Simulation summary

Sc3SbSe2Te4 (Pm) by Hartree-Fock -> median energy of the optical transitions 9.360 eV
Cs4BiAsO5 (Cm) by mBJ -> median energy of the optical transitions 9.419 eV
chalcopyrite MgSiAs2 (I-42d) by DFT-r2SCAN -> median energy of the optical transitions 4.536 eV
Cs2AlH4F (P4/mmm) by HSE06+BSE -> median energy of the optical transitions 6.846 eV